Crystal, Symmetry, Case, Method, Result
La2LuSnN, #123, -, vdW-DF, atomic volume 26.3 Å³ per atom
Hf2NbSe2Te4, P3m1, -, PBEsol, electronic DOS in a window of about ±0.2 eV centered on the Fermi energy 0.393 states/eV per atom
MgNb2Ni3, #123, +0.8% biaxial strain in the (001) plane, HSEsol, electronic DOS in a window of about ±0.2 eV centered on the Fermi energy 0.481 states/eV per atom; strain energy 1.550 meV per atom; mean in-plane stress (negative in compression) 2.212 GPa
LaYGaSn, Amm2, -, HSE06, ΔE_f -0.84 eV/atom
Mg2Sc6C, #225, -, mBEEF, electronic DOS in a window of about ±0.2 eV centered on the Fermi energy 0.988 states/eV per atom
ZrPt2Se4Te2, #164, -, rVV10, K_0 45 GPa
ilmenite CdSnO3, -, -, HSEsol+SOC, atomic volume 12.6 Å³ per atom
ZrIrGa5, P4/mmm, -, BEEF-vdW, electronic DOS in a window of about ±0.2 eV centered on the Fermi energy 0.391 states/eV per atom
TaS, #187, -, PET-OMAD-S (machine-learned potential), ΔE_f -0.86 eV/atom
Sr2AgCd, #38, -, PET-OMAD-S (machine-learned potential), Hill-averaged shear modulus G_H 11.99 GPa; Young's modulus E in the Hill approximation 31.20 GPa; isotropic Poisson ratio (VRH) 0.301; polycrystalline longitudinal elastic wave velocity v_l 2.880 km/s; polycrystalline shear wave velocity 1.536 km/s; Debye temperature from elastic constants 160.4 K
Cs2Sn2Br5I, Amm2, -, LDA, atomic volume 37.6 Å³ per atom
Ca3AuIn2, P4/mmm, -, HISS, electronic DOS in a window of about ±0.4 eV centered on the Fermi energy 0.415 states/eV per atom